DD-PBE0 predicts that interstitial H in amorphous In-Ga-Zn oxide (In:Ga:Zn = 10:1:1) (177-atom sample no. 7) (remark: a learned potential made the glass; the activation energy is too high, to judge by measurements) has a long-range migration barrier from the lowest-energy site, charge state +1 of 1.26 eV.
HISS predicts that interstitial H in amorphous In-W-Zn oxide (In:W:Zn = 3:1:2) (155-atom sample no. 5) (remark: a learned potential made the glass; the activation energy is too high, to judge by measurements on In-Ga-Zn oxides) has a long-range migration barrier from the lowest-energy site, charge state +1 of 1.36 eV.